First-principles data

Br4H8N2 [P-42m] by r2SCAN+rVV10 -> density ρ 2.77 g/cm3, signed distance to the hull of all other phases (positive above) 21 meV/atom, cohesive energy (E_coh) 2.94 eV atom⁻¹
CGa3Ta5 [P63/mcm] by r2SCAN -> density ρ 13.78 g/cm3, signed distance to the hull of all other phases (positive above) -5 meV/atom, cohesive energy (E_coh) 6.64 eV atom⁻¹, density of states at the Fermi energy 0.24 per eV per atom
MoO3 [Pm-3m], no spin by PBE -> density ρ 4.30 g/cm3, cohesive energy (E_coh) 5.76 eV atom⁻¹, density of states at the Fermi energy 0.17 per eV per atom [observed: MoO3 (Pnma): density 4.69 g/cm³ (298 K); MoO3 (rhombic, Pnma): cohesive energy 5.5367 eV per atom (0 K)]
CGe3Ta5 [P63/mcm] by r2SCAN -> density ρ 13.87 g/cm3, signed distance to the hull of all other phases (positive above) 4 meV/atom, cohesive energy (E_coh) 7.03 eV atom⁻¹, density of states at the Fermi energy 0.30 per eV per atom
Ta4SnTe [Pmma] by PBE -> density ρ 13.10 g/cm3, signed distance to the hull of all other phases (positive above) 64 meV/atom, cohesive energy (E_coh) 6.41 eV atom⁻¹, density of states at the Fermi energy 0.53 per eV per atom
h-Al2Ti by PBE -> density ρ 3.53 g/cm3, signed distance to the hull of all other phases (positive above) -17 meV/atom, cohesive energy (E_coh) 4.48 eV atom⁻¹, density of states at the Fermi energy 0.42 per eV per atom [observed: Al2Ti (I41/amd): density 3.512 g/cm³ (X-ray density)]
CMn2PrSi [Cmcm] by PBE -> density ρ 6.56 g/cm3, signed distance to the hull of all other phases (positive above) -33 meV/atom, density of states at the Fermi energy 0.57 per eV per atom
2H-S2W [P63/mmc] by r2SCAN+rVV10 -> density ρ 7.58 g/cm3, cohesive energy (E_coh) 5.77 eV atom⁻¹ [observed: density 7.4 g/cm³, cohesive energy 5.78 eV per atom]
BiRhZr [F-43m] by r2SCAN -> density ρ 10.19 g/cm3, signed distance to the hull of all other phases (positive above) -235 meV/atom, cohesive energy (E_coh) 5.31 eV atom⁻¹
K2O12P4Sr [I-4] by r2SCAN -> density ρ 2.85 g/cm3, signed distance to the hull of all other phases (positive above) -13 meV/atom, cohesive energy (E_coh) 5.27 eV atom⁻¹ [observed: density 2.838 g/cm³ (tetragonal, X-ray diffraction)]
H2O5P2Zn [I41] by PBE -> density ρ 1.15 g/cm3, signed distance to the hull of all other phases (positive above) 41 meV/atom, cohesive energy (E_coh) 4.34 eV atom⁻¹
Rb2Eu2OTe2 [I4/mmm] by r2SCAN+rVV10 -> density ρ 5.46 g/cm3, signed distance to the hull of all other phases (positive above) 40 meV/atom, cohesive energy (E_coh) 3.97 eV atom⁻¹, density of states at the Fermi energy 0.05 per eV per atom
AlLiO2 [C2/m] by r2SCAN -> density ρ 3.52 g/cm3, signed distance to the hull of all other phases (positive above) 22 meV/atom, cohesive energy (E_coh) 5.66 eV atom⁻¹ [observed: AlLiO2 (γ, P41212): density 2.56 g/cm³ (theoretical density)]
K2CrF5 [P4/mmm] by r2SCAN+U -> density ρ 2.76 g/cm3
CoMgNi [Cmcm] by r2SCAN -> density ρ 5.99 g/cm3, signed distance to the hull of all other phases (positive above) 34 meV/atom, cohesive energy (E_coh) 3.76 eV atom⁻¹, density of states at the Fermi energy 0.55 per eV per atom
Bi4La3Pt3 [I-43d] by PBE -> density ρ 11.27 g/cm3, signed distance to the hull of all other phases (positive above) 26 meV/atom, cohesive energy (E_coh) 4.85 eV atom⁻¹, density of states at the Fermi energy 0.84 per eV per atom
CsIrS2 [P63/mmc] by r2SCAN -> density ρ 7.19 g/cm3, signed distance to the hull of all other phases (positive above) 2 meV/atom
Bi2La2Pb2Pt3 [P3m1] by r2SCAN+rVV10 -> density ρ 11.66 g/cm3, signed distance to the hull of all other phases (positive above) 78 meV/atom, cohesive energy (E_coh) 4.99 eV atom⁻¹, density of states at the Fermi energy 0.37 per eV per atom
HSbZr3 [Pm-3m] by r2SCAN -> density ρ 7.41 g/cm3, signed distance to the hull of all other phases (positive above) 85 meV/atom, cohesive energy (E_coh) 4.95 eV atom⁻¹, density of states at the Fermi energy 0.91 per eV per atom
Cl3H4NV [C2221] by r2SCAN+rVV10 -> density ρ 2.46 g/cm3, signed distance to the hull of all other phases (positive above) 15 meV/atom, cohesive energy (E_coh) 3.61 eV atom⁻¹
Cu2O9Si4 [C2] by r2SCAN -> density ρ 2.74 g/cm3, signed distance to the hull of all other phases (positive above) 63 meV/atom, cohesive energy (E_coh) 5.92 eV atom⁻¹
CeMg5Ru4 [P4/m] by r2SCAN -> density ρ 6.63 g/cm3, signed distance to the hull of all other phases (positive above) 157 meV/atom, cohesive energy (E_coh) 3.83 eV atom⁻¹, density of states at the Fermi energy 0.51 per eV per atom
MgRhF6 [R-3] by r2SCAN -> density ρ 4.10 g/cm3, signed distance to the hull of all other phases (positive above) -45 meV/atom, cohesive energy (E_coh) 4.06 eV atom⁻¹
Li4Sc2P3Cl [P-3m1] by r2SCAN -> density ρ 2.28 g/cm3, signed distance to the hull of all other phases (positive above) 119 meV/atom, cohesive energy (E_coh) 3.87 eV atom⁻¹